WC run on Zr2AgNi3In2 (P-4m2), +3% uniaxial strain along [001] finished: density of electronic states g(E) within roughly 0.2 eV on either side of the Fermi level = 0.682 states/eV per atom
DFT-HSE06 run on Ba3SrPd4Te4 (C2), +0.75% biaxial strain in the (010) plane finished: computed bandgap = 0.8 eV